DFT results

the reaction Ru(CH2CHCHCH2)(PhEt)* → Ru(PhEt)* + CH2CHCHCH2* on Ru(0001) precovered with 10.1 H per nm² (1.59 nm² cell, PhEt: ethylbenzene) was studied in harmonic transition-state theory on RPBE//rev-vdW-DF2 (remark: an adsorbate's ring lies on the surface, and has nearly left its metal; the barrier may be far too high, as the path may not begin at the reactant's lowest pose; the search may have missed a lower arrangement of the layer; the saddle is mainly another motion than the bond's breaking; may be too fast, as any rise to the separated fragments isn't counted), where its 200 °C forward rate constant, log10(k/s⁻¹) equals -2.7, its 300 °C forward rate constant, log10(k/s⁻¹) equals 0.3 and its 400 °C forward rate constant, log10(k/s⁻¹) equals 2.4.
Interstitial rhodium (Rh(i)) diffusion in Ni2Si (nickel silicide) (Pnma, orthorhombic) (axes b < a < c) was studied in RPBE on r2SCAN geometries (remark: not checked against measurements), where its migration energy along [010] equals 1.48 eV, its migration barrier in all three dimensions equals 1.54 eV and its solution energy at the highest saddle point, relative to bulk Rh equals 3.76 eV.
Within HSE06+D3(BJ), interstitial H near the interface of amorphous Al2O3 on monolayer MoS2 (0.4 Å into the monolayer MoS2 from interface 1, bonded to 1 O at charge +1, bonded to 1 S at charge -1) (remark: one site in one model; one charge is only metastable; its depth differs with its charge; this method missed its lab check) is found to have a defect level (+1/-1) above the valence band edge of monolayer MoS2 of 2.90 eV, a depth of the (+1/-1) trap level below the conduction band edge of monolayer MoS2 of -0.78 eV, a (+1/-1) charge transition level above the VBM of amorphous Al2O3 of 3.44 eV and a separation between the amorphous Al2O3 conduction-band edge and the +1/-1 trap level, EC − Et of 2.00 eV.
Within transition-state theory on r2SCAN+rVV10, the reaction Si-C + H2S → Si-SH + H-C of one molecule with one Si-C bond in organosilicate glass (SiCOH) with CH2 as a quarter of its bridges (modelled as Si32C16O48H32) (at one 1.84 Å bond picked as typical, with the attacked Si bonded to 3 O and 1 C, and the leaving C to 2 H and 2 Si at angles of 110°, 110° and 110° to the bond) (remark: not checked against measurements; the glass is a bond-switching model; other bonds change too; no tunnelling or back reaction) is found to have a log10 of the frequency factor in s⁻¹ at 25 °C, zero-point term included of 11.2, a log10 of the rate constant in s⁻¹ from the pre-reaction complex at 400 °C of -11.9, a decadic logarithm of the rate in s⁻¹, normalised per bond, with the dissolved molecules in equilibrium with 1 bar of gas at 400 °C of -14.5, a log10 of the frequency factor in s⁻¹ at 400 °C, zero-point term included of 10.9, a log10 of the rate constant in s⁻¹ from the pre-reaction complex at 900 °C of -2.3 and a decadic logarithm of the rate in s⁻¹, normalised per bond, with the dissolved molecules in equilibrium with 1 bar of gas at 900 °C of -5.9.
Within r2SCAN ΔSCF on r2SCAN+rVV10 geometries, an O atom (bonded to O and Si of the surface) of adsorbed atomic O on α-cristobalite SiO2(101) with surface Si-H at 4.9 per square nanometre (coverage 0.61 per nm²) (remark: not checked against measurements; at best metastable, as a reacted form is lower; a bond of the surface opens; less sure, as electrons probably drifted into a level that the hole pulls down) is found to have an O 1s core-level shift with respect to O bound to 2 H atoms in gaseous H2O of -1.14 eV and an O 1s final-state shift (screening part only) vs. O bonded to 2 H in H2O(g) of -2.99 eV.
A Ga atom (bonded to 4 N at 1.86 to 2.05 Å; 1.9 Å from the defect's centre; 1.5 Å into the GaN from the interface at the N face (000-1) of GaN) at an N dangling bond (backed by three Ga) (charge -1; 1.1 Å into the GaN from the interface at the N face (000-1) of GaN) in a stack of HfO2-on-GaN heterostructure with (0001) substrate orientation was studied in HSE06 ΔSCF (remark: atoms' shifts narrowly missed their lab check; one small model of the interface), where its shift in the gallium 2p core-electron binding energy from its mean inside the pristine GaN equals -0.83 eV.
a single In adatom on Si(100)-(2×1):Cl (1 Cl per Si dimer atom) was studied in r2SCAN+rVV10 (remark: may depend on the cell and k-mesh), where its nearest-neighbour distance to Cl at the preferred adsorption site equals 3.03 Å, its vertical adatom height in the most favourable adsorption site, referenced to the clean surface's outermost atom equals 1.42 Å, its Bader charge in the ground-state adsorption site equals 0.78 e and its absolute Hirshfeld spin moment of the adatom at its most stable site equals 0.00 Bohr magnetons.
The reaction N-H* + ZrCl4 → N-ZrCl3* + HCl (first ligand exchange) on AlN(10-10) with NH2 and H coadsorbed on all surface Al and N sites, respectively (one per site) (0.93 nm² cell) was studied in r2SCAN+rVV10 (remark: other bonds change too), where its d_Zr–N (newly formed bond, final state) equals 1.96 Å.
Substitutional cobalt in diamond (C) (charge -2, spin 3/2, about Td symmetry, nucleus: Co with 4 C at 1.78 Å, part of the defect and with the most spin) was studied in r2SCAN on HSE06 geometries (remark: not checked against measurements), where its e²Qq/h (⁵⁹Co) equals 0.00 MHz.
Within r²SCAN, the (100) surface of IrO2 (P42/mnm) (rutile-type structure, 18.0 Å slab, relaxed in the 1×1 cell, cut between atomic planes 0.53 Å apart, with O outermost on both sides, for the O atom 1.71 Å below the outermost atom) (remark: r2SCAN probably overstates the clean faces' magnetism) is found to have a z − z_bulk (z along the outward surface normal) of 0.08 Å, an in-plane shift Δr∥ from the bulk lattice site of 0.08 Å, a q_Bader of -0.94 e, a nearest O–Ir separation of 1.955 Å and a site-resolved magnetic moment of 0.05 Bohr magnetons.
Within LDA, the perovskite modification of NaTaO3 ((001) film at +2% biaxial strain, space group Amm2, pseudocubic axes a ≤ b) (remark: the same calculation in r2SCAN+rVV10 missed its lab check; the cell is polar, so this may be a frozen ferroelectric's response; its symmetry isn't settled; r2SCAN+rVV10 missed a lab check of how strain shifts anatase's soft mode; the soft mode is very sensitive to the pseudopotentials) is found to have a soft TO mode frequency for E ∥ a of 57 cm^-1, a b-axis soft-mode frequency of 50 cm^-1, a soft phonon frequency for polarization along c of 14 cm^-1, a fraction of the a-axis ionic permittivity due to the soft mode of 0.87, a relative weight of the soft mode in the phonon part of the permittivity (E ∥ b) of 0.86 and a soft-mode share of the c-axis lattice permittivity of 0.17.
Within LDA, a PtSSe (S-Pt-Se from the bottom) on HfS2 bilayer sliding from AbC AcB to AbC BaC stacking (sites lettered from the bottom, anions in capitals, strained to a common lattice) (remark: not checked against measurements) is found to have an in-plane lattice constant of 3.580 Å, a change in the electrostatic potential offset (upper vacuum plateau minus lower) of -180.6 mV, a switchable vertical polarization in 2D (half the absolute difference in areal dipole density between the two states) of 0.800 pC/m, an Eb for sliding out of AbC AcB stacking of 22.33 meV per unit cell, an area-normalised sliding barrier from the AbC AcB stacking of 2.012 meV/Å² and an Eb for sliding out of AbC BaC stacking of 10.29 meV per unit cell.
Within LAK on r2SCAN geometries, an O atom (neighbours Ga at 2.12 Å (which has 5 O), In at 2.12 Å (6 O), In at 2.17 Å (5 O), In at 2.18 Å (4 O); 3.75 Å from the defect) at an O vacancy with one H 2.6 Å away (charge 0; as H on metal; the missing O was bonded to 4 In; the metals nearest to the vacant site are In at 2.1 Å, In at 2.2 Å, In at 2.6 Å, In at 2.7 Å and Ga at 3.6 Å) in a-InGaZnO4 (low density, 5.53 g/cc) (remark: not checked against measurements; a learned potential made the glass; this form is never the stable one in HSE06) is found to have an isotropic ¹⁷O hyperfine constant a_iso of -37.7 MHz, a smallest-magnitude ¹⁷O A-tensor principal component of -27.4 MHz, a principal value of A(¹⁷O) with the second-largest magnitude of -27.6 MHz and a ¹⁷O hyperfine coupling Azz (largest-magnitude principal value) of -58.1 MHz.
Within ωB97X-D3(BJ), gaseous Hf(CF3)(NMe2)3⁻ (doublet, anion of: tris(dimethylamido)(trifluoromethyl)hafnium) (remark: the ion is at best metastable) is found to have a Hirshfeld charge of the hafnium atom of 0.48 e, a Hirshfeld charge on the CF₃ group of -0.50 e, a q_min (Hirshfeld, one NMe2 ligand) of -0.37 e, a maximum Hirshfeld charge among the dimethylamido ligands of -0.29 e, an integrated spin density on the Hf atom (Hirshfeld partitioning) of 0.76 and a Hirshfeld spin density on the CF3 group of 0.07.
Within HSE06 on r2SCAN geometries, an O atom (bonded to 1 Ga and 3 Zn; 3.06 Å from the defect) at interstitial H (charge -1; as H on metal; nearest metals Zn at 1.7 Å, Ga at 1.7 Å, Ga at 2.8 Å, Ga at 3.0 Å and Ga at 3.4 Å) in amorphous Ga-Zn oxide (Ga:Zn = 2:1) (remark: such values missed their lab check; a learned potential made the glass; usually not the lowest form at this charge) is found to have an electric quadrupole coupling constant C_Q of the O-17 nucleus of 2.06 MHz.
Within r2SCAN+rVV10, one NH3 molecule in a-As2Se3 (at one cell's bottleneck, centred 1.48 Å from the nearest atom of the undisturbed glass, closest contact H to Se 2.31 Å) (remark: a learned potential made the glass; one of the path's saddles is unconfirmed, so the barrier may be too low; a lower path may be missing) is found to have a diffusion jump length λ of 1.9 Å, a maximum net host-atom displacement Δr_max for the jump of 0.8 Å, an ETS − E(shallower site) for that single hop at coarser settings of 0.29 eV and a migration energy Em for that individual jump from its deeper side, computed with coarser settings of 0.48 eV.
Within ωB97M-V/SMD//B3LYP-D4, the oxidation of the Si-H bond in the SiGe cluster model Si(GeH3)3-H by aqueous peracetic acid (3 further explicit waters, etchant at 1 mol/L, an alternative to the lowest path found, multistep oxidation) (remark: this method missed its lab check) is found to have an activation free energy at 25 °C (largest rise from the reactants or any earlier minimum) of 145.5 kJ/mol.
Within r2SCAN with HSE06 band edges, a cobalt substitutional on yttrium in Y3Al5O12 garnet (remark: such peaks were too low in GaN; this method missed its lab check on levels) is found to have a photoluminescence peak energy for radiative recombination of a conduction-band electron with the defect in charge state 0 of 3.12 eV.
Within rev-vdW-DF2, the reaction Mo(C6H6)2* → Mo(cyclo[CCHCHCHCHCH])(C6H6)* + H* on Si-terminated tetragonal MoSi2(112) (remark: this method missed its lab check; the barrier may be too low, as DFT didn't follow the whole path; the barrier may be far too high, as the top wasn't joined to the reactant; no saddle, as the path falls straight to the products) is found to have a ΔE_max of the proposed path vs. adsorbed reactant of 0.56 eV and an Ea,app along the proposed path (gas-phase reactant as reference) of -0.48 eV.
Within r2SCAN+rVV10, Zr single atom + V_Se(top) in free-standing 1H-MoSe2 monolayer (at the transition state for passing through) (remark: the highest hop lies on one face, not in the crossing) is found to have a signed height from the midplane of the layer, positive above of -3.35 Å, a net atomic charge of Zr from Bader analysis of 1.21 e, a Hirshfeld magnetic moment of Zr of 1.78 Bohr magnetons, a total spin moment of the cell of 4 Bohr magnetons, a closest Zr–Se distance of 2.53 Å and a closest Zr–Mo distance of 3.45 Å.
the gas-phase formation of CrH(O)2Cl and SiHCl3 from CrO2Cl2 and SiH2Cl2 via ligand exchange was studied in ωB97X-D3(BJ) (remark: a species has a lower, rearranged form), where its reaction entropy ΔSr (298 K, 1 bar) equals 6.5 J/(mol K) and its ΔZPE of reaction equals -2.4 kJ/mol.
breakdown of Mo(CO)2* into Mo(CO)* and CO* on an Mo(110) surface carrying a preadsorbed C layer of 11.6 atoms per nm² (1.12 nm² cell) was studied in rev-vdW-DF2 (remark: the layer has a lower arrangement that the search missed; the surface itself rearranges; counts from the reactant's rearranged layer; the search may have missed a lower arrangement of the layer; may include a further rebuilding of the surface), where its TS Mo···C distance (bond cleavage) equals 2.59 Å, its imaginary frequency of the transition state (magnitude, rigid slab) equals 28 cm^-1, its net Bader charge on the adsorbate in the activated complex equals -0.84 e and its ZPE(TS) − ZPE(reactant state) equals -0.03 eV.
Within ωB97M-V/C-PCM//B3LYP-D4, the aqueous-phase H2O2/HF oxidation of the Si–Si bond in a Si(SiH3)2F-SiH3 cluster representing silicon (3 further explicit waters, etchant at 1 mol/L, its parts already together, multistep oxidation) (remark: this method missed its lab check; the change with temperature is unreliable) is found to have a common logarithm of the transition-state theory (TST) rate per bond per second with 1 molar pre-associated etchant at 80 °C of -3.1.
Within r2SCAN+rVV10//rev-vdW-DF2, SiHOC(CH3)(CHC(CH3)(O))(a) → SiOC(CH3)(CHC(CH3)(O))(a) + H(a) over ScSi(010) (Sc/Si-terminated, axes c < a < b) (remark: the same calculation in rev-vdW-DF2 missed its lab check; the barrier may be too low, as DFT didn't follow the whole path) is found to have a forward barrier Ea,fwd, referenced to the adsorbed reactant of 0.87 eV.
Within r2SCAN molecular dynamics, one impact of a neutral 25 eV Ar atom on amorphous HfO2, OH-terminated at 6.7 per nm² (incident along the normal, on a line that passes 1.81 Å from H 0.8 Å below the top and 1.95 Å from O 1.2 Å below the top, slab at 0 K, depths below the host's highest atom, negative above it) (remark: one trajectory, not a mean; a learned potential made the glass) is found to have a distance from the projectile to the nearest atom at 176.4 fs of 3.12 Å.
the gas-phase oxidative addition Ir(Me-amd)(CO)2 + H2O → IrH(Me-amd)(OH)(CO)2 (Me-amd: N,N'-dimethylacetamidinate) was studied in transition-state theory with Eckart tunneling on r2SCAN-D4//ωB97X-D3(BJ) (remark: the same calculation in ωB97M-V missed its lab check on rates; may be far slower at low pressure), where its log10(k∞/cm³ molecule⁻¹ s⁻¹) at 100 °C equals -31.5, its log10(k∞/cm³ molecule⁻¹ s⁻¹) at 200 °C equals -27.8, its log10(k∞/cm³ molecule⁻¹ s⁻¹) at 300 °C equals -25.3 and its log10(k∞/cm³ molecule⁻¹ s⁻¹) at 400 °C equals -23.5.
the reaction Ni(CH2CHCH2)(Cp)* → Ni(cyclo[CCHCHCHCH])(CH2CHCH2)* + H* on Ni/Si-terminated NiSi(010) (axes b < a < c) was studied in optB88-vdW//rev-vdW-DF2 (remark: this method puts whole depositions too far uphill; an adsorbate's ring lies on the surface, and has nearly left its metal), where its reaction energy with each species adsorbed separately equals -0.70 eV.
Within PBEsol, SrTiO3 in the perovskite structure with 6 Ca and 6 Hf substituting for Sr and Ti, respectively, per 8 f.u. (one quasi-random cell, stress-free, space group P1, pseudocubic axes a ≤ b ≤ c, single domain at 0 K and fixed strain) (remark: the same calculation in r2SCAN+rVV10 missed its lab check; the perovskite cell's tilts and polarity may come from its cation order; the cell is polar, so this may be a frozen ferroelectric's response; omits the quantum motion that keeps real SrTiO3 non-polar) is found to have a ⟨εs⟩ of 41.7, a static κ along the a axis of 56.3, a static dielectric constant along b of 40.4 and a static k value in the c direction of 28.3.
Within HSE06, a selenium substitutional on oxygen in β-Ga2O3 (C2/m, monoclinic) (charge +3, spin 1/2, on the O site with 3 Ga at a mean 1.91 Å, about C1 symmetry, nucleus: Ga with 4 O at 1.81 to 1.89 Å, 3.1 Å from the atom with the most spin) (remark: this charge is never the stable one; the sign means little, as η is near 1) is found to have a ⁶⁹Ga nuclear quadrupole coupling eQV_zz/h of 14.3 MHz and a ηQ of 0.95.
the gas-phase abstraction Cu(P(CH3)3)(acac) + NH2 → Cu(CH3C(O)CHC(CH2)O)(P(CH3)3) + NH3 (acac: acetylacetonate) was studied in PW6B95-D3(BJ)//ωB97X-D3(BJ) (remark: the same calculation in ωB97M-V missed its lab check on transition metals' reaction enthalpies), where its 298 K reaction enthalpy equals -56.0 kJ/mol.
CaTiO3 in the perovskite structure with 2 Nd and 2 Al substituting for Ca and Ti, respectively, per 8 f.u. (one quasi-random cell, stress-free, space group Pm, pseudocubic axes a ≤ b ≤ c) was studied in PBEsol (remark: not checked against measurements), where its a equals 3.791 Å, its cell parameter along the b axis equals 3.798 Å, its cell parameter along the c axis equals 3.801 Å and its cell volume divided by the number of formula units equals 54.73 Å³.
The reaction Si-N + HBr → Si-Br + H-N of one molecule with one Si-N bond in a-Si4O5N2 (at one 1.73 Å bond picked as typical, with the attacked Si bonded to 2 O and 2 N, and the leaving N to 3 Si at angles of 123° and 125° to the bond) was studied in r2SCAN on r2SCAN+rVV10 geometries (remark: barely checked against measurements; a learned potential made the glass; probably about 0.2 eV too low, to judge by coupled cluster on molecules; the attacked bond doesn't fully break), where its saddle-point energy (isolated molecule + pristine glass taken as zero) equals 1.84 eV and its activation barrier ΔE‡ referenced to the molecule's most stable precursor state at the bond equals 0.58 eV.